Computed values

GeMnRhRu [F4̄3m], biaxial ε∥ = -2%, (001) plane by PBEsol → theoretical band gap 0.00 eV